{"formula": "Rb3TlF6", "sg": "I4/mmm", "xc": "AFQMC on cohesion (with the RPA's size correction)", "cohesive energy by AFQMC [eV per atom]": 3.49, "share of the cohesive energy that comes from correlation [%]": 33.8}
{"formula": "Rb2TeSe4", "sg": "C2/m", "xc": "AFQMC on cohesion (with the RPA's size correction)", "cohesive energy by AFQMC [eV per atom]": 2.772, "share of the cohesive energy that comes from correlation [%]": 58}
{"formula": "KBaI3", "sg": "R3c", "xc": "AFQMC on cohesion (with the RPA's size correction)", "cohesive energy by AFQMC [eV per atom]": 3.303, "share of the cohesive energy that comes from correlation [%]": 25}
{"formula": "β-SnS", "sg": "Cmcm", "xc": "AFQMC on cohesion (with the RPA's size correction)", "cohesive energy by AFQMC [eV per atom]": 3.738, "share of the cohesive energy that comes from correlation [%]": 56, "observed": "SnS (Pnma): cohesive energy = 682 kJ/mol (heats of formation)"}
{"formula": "Sr2Ca(PO4)2", "sg": "R-3m", "xc": "AFQMC on cohesion (with the RPA's size correction)", "cohesive energy by AFQMC [eV per atom]": 5.79, "share of the cohesive energy that comes from correlation [%]": 33.7}
{"formula": "Mg(OH)F", "sg": "Pnma", "xc": "AFQMC on cohesion (with the RPA's size correction)", "cohesive energy by AFQMC [eV per atom]": 4.54, "share of the cohesive energy that comes from correlation [%]": 27}
{"formula": "RbScO2", "sg": "P63/mmc", "xc": "AFQMC on cohesion (with the RPA's size correction)", "cohesive energy by AFQMC [eV per atom]": 5.51, "share of the cohesive energy that comes from correlation [%]": 35}
{"formula": "Sr3GeN3", "sg": "R-3", "xc": "AFQMC on cohesion (with the RPA's size correction)", "cohesive energy by AFQMC [eV per atom]": 4.14, "share of the cohesive energy that comes from correlation [%]": 52}
{"formula": "Mg2TeO5", "sg": "C2/c", "xc": "AFQMC on cohesion (with the RPA's size correction)", "cohesive energy by AFQMC [eV per atom]": 4.54, "share of the cohesive energy that comes from correlation [%]": 44}
{"formula": "SbSiTe3", "sg": "R-3", "xc": "AFQMC on cohesion (with the RPA's size correction)", "cohesive energy by AFQMC [eV per atom]": 3.07, "share of the cohesive energy that comes from correlation [%]": 67}
{"formula": "Ca2Mg(BO3)2", "sg": "C2/m", "xc": "AFQMC on cohesion (with the RPA's size correction)", "cohesive energy by AFQMC [eV per atom]": 6.17, "share of the cohesive energy that comes from correlation [%]": 28}
{"formula": "K2TeBr4", "sg": "I4/mmm", "xc": "AFQMC on cohesion (with the RPA's size correction)", "cohesive energy by AFQMC [eV per atom]": 2.69, "share of the cohesive energy that comes from correlation [%]": 42.5}
{"formula": "gamma-Ca3(PO4)2", "xc": "AFQMC on cohesion (with the RPA's size correction)", "cohesive energy by AFQMC [eV per atom]": 5.79, "share of the cohesive energy that comes from correlation [%]": 33, "observed": "Ca3(PO4)2 (phase not stated): cohesive energy = 7278 kJ/mol, or 5.8024 eV per atom (298 K, standard enthalpy of atomisation)"}
{"formula": "SrBrCl", "sg": "Pnma", "xc": "AFQMC on cohesion (with the RPA's size correction)", "cohesive energy by AFQMC [eV per atom]": 4.116, "share of the cohesive energy that comes from correlation [%]": 23}
{"formula": "CaCd2As2", "sg": "P-3m1", "xc": "AFQMC on cohesion (with the RPA's size correction)", "cohesive energy by AFQMC [eV per atom]": 2.61, "share of the cohesive energy that comes from correlation [%]": 49}
{"formula": "Li2BaTe2", "sg": "I4/mmm", "xc": "AFQMC on cohesion (with the RPA's size correction)", "cohesive energy by AFQMC [eV per atom]": 3.52, "share of the cohesive energy that comes from correlation [%]": 32}